Mn2Rb3Br7 (100) surface (I4/mmm), 7.9 Å thick / HLE16 (remark: not the ground state) / IP 6.74 eV
Pt3VS3Se5 (Cm), two-dimensional structure, 1-layer-thick film / HSE06+D3(BJ) (remark: doubtful: this k-mesh is coarse for a metal) / IP 5.78 eV
TlSe-type InTlTe2 (101) surface, 10.8 Å thick / rev-vdW-DF2 / IP 4.85 eV
Hf3TiS3Se5 (Pm), sheet, 2 layers / rVV10 / IP 5.72 eV
CuCaSb (11-20) surface (P63/mmc), 8.8 Å thick / GAM / IP 3.94 eV
Fe2GeO5 (001) surface (Cmcm), 14.2 Å thick / HSE06 hybrid DFT / IP 7.88 eV
CdSr2O3 (010) surface (Immm), 10.1 Å thick / HSE06 hybrid DFT / IP 4.61 eV
BaCaTe4 (P4/nbm), (100) surface, 13.8 Å film / N12 / IP 4.15 eV